Calculations on Hg2 Li10 S7 in Fmm2 with HSEsol yield a theoretical band gap of 3.62 eV.
With DFT-r2SCAN, we obtain for Fe3 Si5 in I4/mcm a theoretical band gap of 0.00 eV.
With DFT-HSE06, we obtain for Bi2PdB8N8 in R-3m a theoretical band gap of 0.00 eV.
Calculations on Ca1 H6 Pt1 in F-43m with DFT-r2SCAN yield a theoretical band gap of 3.65 eV.
Calculations on Bi5 Ga3 in C2/m with r2SCAN+rVV10 yield a theoretical band gap of 0.00 eV.
Calculations on Nb4 Si1 in R32 (no spin) with DFT-r2SCAN yield a theoretical band gap of 0.00 eV.
With r2SCAN+rVV10, we obtain for Se5 Y2 Zn2 in P-4m2 a theoretical band gap of 0.54 eV.
Calculations on Hf1 O12 Rb2 W3 in R-3m with DFT-HSE06 yield a theoretical band gap of 3.97 eV.